First-principles data

Interstitial bromine in TaW7 in Im-3m was studied in DFT (r2SCAN), where its volume that one added Br atom takes up equals 27.3 Å³ and its change of the cell's net moment with one Br atom added equals 0.00 μB.
Within DFT (r2SCAN), interstitial Br in Sr7Nb6O21 in R-3 is found to have a volume that one added Br atom takes up of 88.9 Å³ and a change of the cell's net moment with one Br atom added of 0.00 μB.
Interstitial bromine in D022 TiAl3 was studied in DFT (r2SCAN), where its volume that one added Br atom takes up equals 30.1 Å³ and its change of the cell's net moment with one Br atom added equals 0.00 μB.
Within DFT (r2SCAN), interstitial bromine in orthorhombic perovskite SrNbO3 is found to have a volume that one added Br atom takes up of 21.3 Å³ and a change of the cell's net moment with one Br atom added of 0.02 μB.
Within DFT (r2SCAN), interstitial bromine in Hf3ZrN4 in P6_3/mmc (remark: with one N atom pushed out of its site) is found to have a volume that one added Br atom takes up of 27.6 Å³.
Interstitial bromine in Hf2Al4C5 in R-3m was studied in DFT (r2SCAN) (remark: with one C atom pushed out of its site), where its volume that one added Br atom takes up equals 28.0 Å³.
Interstitial bromine in Zr7N8 in P-1 was studied in DFT (r2SCAN), where its volume that one added Br atom takes up equals 12.6 Å³ and its change of the cell's net moment with one Br atom added equals 0.00 μB.
Interstitial bromine in Sn5Te7 in C2/m was studied in r2SCAN+rVV10, where its volume that one added Br atom takes up equals 92.5 Å³ and its change of the cell's net moment with one Br atom added equals 0.00 μB.
Within DFT (r2SCAN), interstitial bromine in Zr2BN in Cmcm is found to have a volume that one added Br atom takes up of 24.6 Å³ and a change of the cell's net moment with one Br atom added of 0.00 μB.
Interstitial Br in Co8Ga in I4/mmm was studied in DFT (r2SCAN), where its volume that one added Br atom takes up equals 26.0 Å³ and its change of the cell's net moment with one Br atom added equals -0.58 μB.